First-principles data

According to r2SCANh, rhombohedral Sc6InN7 (R-3) has a computed VBM–CBM gap of 1.67 eV.
According to MS-PBEl, tetragonal Y2CoPtB (P4/mmm) (+3% biaxial strain in the (110) plane) has a near-Fermi-level density of states (DOS, window half-width ≈ 0.2 eV) of 0.707 states/eV per atom, an energy difference ΔE with respect to the unstrained lattice of 19.73 meV/atom and a mean in-plane stress (negative in compression) of 5.504 GPa.